First-principles data

[DFT (r2SCAN)] Sr2PbZrO6 (P21/c), at 300 K: lattice thermal conductivity = 3.9 W/m·K, isotopically pure κ_ph = 3.9 W/m·K, lattice thermal conductivity of a polycrystal with 100 nm grains = 2.7 W/m·K, lattice contribution to the thermal diffusivity = 1.6 mm²/s, C_V per unit volume = 2.43 MJ/(m³ K), heat-capacity-weighted anharmonic linewidth-to-frequency ratio in percent = 3.1